Computed values

r²SCAN+rVV10 gives Ga2Si4O11 [P1] a bulk modulus of 50 GPa.
r2SCAN meta-GGA predicts that HfS [P4/nmm] has a bulk modulus of 132 GPa.
r²SCAN+U gives MoInO3 [P-1] a bulk modulus of 135 GPa.
r²SCAN+D4 predicts that TiSeCl [Pnma] has a bulk modulus of 29 GPa.
r²SCAN+U predicts that pseudobrookite TiFe2O5 has a bulk modulus of 189 GPa.
r2SCAN meta-GGA predicts that Ni2HfSb [P63/mmc] has a bulk modulus of 165 GPa.
r²SCAN+D4 gives Ge2Te3 [P-31m] a bulk modulus of 29 GPa.
r2SCAN meta-GGA predicts that ZrZn2In [P4/mmm] has a bulk modulus of 102 GPa.
r2SCAN meta-GGA predicts that Gd2CaO4 [Pnma] has a bulk modulus of 97 GPa.
r²SCAN+rVV10 gives AlGa2Er6 [Immm] a bulk modulus of 62 GPa.
r²SCAN+U gives Ni5ZrO10B2 [Pnma] a bulk modulus of 177 GPa.
r2SCAN meta-GGA gives Al2EuS4 [Cccm] a bulk modulus of 41 GPa.
r2SCAN meta-GGA gives Pt2SrAs2 [P21/c] a bulk modulus of 104 GPa.
r²SCAN+U+rVV10 gives TiLa2O5 [Pnma] a bulk modulus of 130 GPa.
r2SCAN meta-GGA predicts that Pd4HgTe3 [Imm2] has a bulk modulus of 102 GPa.
r²SCAN+rVV10 predicts that BiTh3Te2 [P4/mmm] has a bulk modulus of 88 GPa.
r2SCAN meta-GGA predicts that Y8Ge5Sb [I-4] has a bulk modulus of 70 GPa.
r2SCAN meta-GGA gives CrGaO3 [C2/m] a bulk modulus of 183 GPa.
r²SCAN+rVV10 gives Li2SiO3 [Cmc21] a bulk modulus of 86 GPa.
r2SCAN meta-GGA gives In5MgS8 [F-43m] a bulk modulus of 66 GPa.
r²SCAN+rVV10 predicts that SnAlLiSe4 [I-4] has a bulk modulus of 29 GPa.
r2SCAN meta-GGA gives TaSc3N4 [Cmmm] a bulk modulus of 248 GPa.
r2SCAN meta-GGA gives Ca6ThO8 [Fm-3m] a bulk modulus of 94 GPa.
r2SCAN meta-GGA gives ScMgCsS3 [Cmcm] a bulk modulus of 32 GPa.
r2SCAN meta-GGA gives CuRhNd [Imma] a bulk modulus of 121 GPa.
r2SCAN meta-GGA gives MgNiIr [Imma] a bulk modulus of 176 GPa.
r²SCAN+rVV10 predicts that Ba2Ag2ThSe5 [C2/m] has a bulk modulus of 45 GPa.
r2SCAN meta-GGA gives SnAl4O7 [Pmn21] a bulk modulus of 53 GPa.
r2SCAN meta-GGA predicts that VTi2C3 [Immm] has a bulk modulus of 282 GPa.
r²SCAN+rVV10 predicts that ordered MgTe0.25Se0.5S0.25 [R-3m] has a bulk modulus of 66 GPa.
r2SCAN meta-GGA predicts that Fe3GaSi2 [P6/mmm] has a bulk modulus of 150 GPa.
r2SCAN meta-GGA gives SnGa4Sb2Te [I-4] a bulk modulus of 49 GPa.